First-principles data

According to r²SCAN, ZnCo3B2 in P6/mmm, #191 has an energy of formation of -0.01 eV/atom.

At the r2SCAN+rVV10 level, β-tellurium trioxide shows an energy of formation of -1.01 eV/atom. Experimentally, TeO3 (R-3c) has a formation enthalpy of -348 kJ/mol, or -0.902 eV/atom (298 K).

At the r²SCAN level, Al3Ti4Si5 in Amm2, #38 shows an energy of formation of -0.52 eV/atom.

At the HSE06 level, Ti2CaO5 in Pnma, #62 shows an energy of formation of -3.25 eV/atom.

At the r²SCAN level, Cd2O3 in R-3m, #166 shows an energy of formation of -0.86 eV/atom.

According to r2SCAN+rVV10, CsSe4S5 in P-1, #2 has an energy of formation of -0.21 eV/atom.

At the r²SCAN level, MgHfO3 (magnesium hafnate) in R-3, #148 shows an energy of formation of -3.44 eV/atom.

At the r²SCAN level, Ga5Bi3O12 in P2, #3 shows an energy of formation of -1.77 eV/atom.

At the r2SCAN+U level, Y7TiW7SiO32 in P1 shows an energy of formation of -2.90 eV/atom.

At the HSE06 level, Ta2Sr4O9 in P-3c1, #165 shows an energy of formation of -3.06 eV/atom.

At the HSE06 level, SnGe6Si in R3m shows an energy of formation of 0.05 eV/atom.

According to r²SCAN, SnF2 (stannous fluoride) in I4mm, #107 has an energy of formation of -2.29 eV/atom. Experiment gives SnF2 (monoclinic, C2/c) a formation enthalpy of -649 kJ/mol, or -2.24 eV/atom.

According to r²SCAN, TaCaSbO6 in Pna2_1, #33 has an energy of formation of -2.67 eV/atom.

According to PBEsol, Ba3Fe2TeO9 in P63/mmc has an energy of formation of -2.00 eV/atom.

According to r2SCAN+rVV10, MnCl2 (manganese chloride) in P-3m1, #164 has an energy of formation of -1.67 eV/atom. When MnCl2 (CdI2 type) is measured, the formation enthalpy is -481 kJ/mol.

According to r²SCAN, Y2Ga2Sb in R-3m (no spin) has an energy of formation of -0.98 eV/atom.

At the r²SCAN level, PtPd3Rb8Ge4O16 in P-4, #81 shows an energy of formation of -1.48 eV/atom.

According to r²SCAN, Th2SiO6 in C2/c, #15 has an energy of formation of -3.74 eV/atom.

At the r²SCAN level, Al12Nb in Im-3, #204 shows an energy of formation of -0.06 eV/atom.

According to r2SCAN+rVV10, HfMgNa2Te4 in P2/m, #10 has an energy of formation of -1.06 eV/atom.

According to OFR2, Mn3Co2 in R-3m has an energy of formation of 0.05 eV/atom.

At the r²SCAN level, TaBaRbO4 in P4/nmm, #129 shows an energy of formation of -2.96 eV/atom.

According to r²SCAN, GaGe31 in I-43m, #217 (spin polarization neglected) has an energy of formation of 0.00 eV/atom.

At the r2SCAN+rVV10 level, Sn9PbO20 in P2/m, #10 shows an energy of formation of -1.85 eV/atom.